Q: What does SevenNet-0 (machine-learned potential) give for a neutral Mn interstitial in Cs2Mn3Se4 (Ibam) (36-atom cell, from the pure elements) (remark: not the ground state)?
A: The defect formation energy is 0.92 eV.

Task: estimate the r²SCAN result for a neutral Sn vacancy in Cd2SnS2Se (P3m1) (24-atom cell, from the pure elements) (remark: doubtful).
Answer: defect formation energy 0.76 eV

Q: What does optB86b-vdW give for a neutral scandium antisite on the rhodium site in cubic Zn₄RhSc (F4̄3m) (24-atom cell, from the pure elements) (remark: doubtful: it includes the strain energy of another functional's geometry)?
A: The defect formation energy is 1.79 eV.

Task: estimate the PET-MAD-S 1.6 (machine-learned potential) result for a neutral V vacancy (site 2 of 7) in V13Pd3 (Amm2) (32-atom cell, V-rich).
Answer: defect formation energy 1.97 eV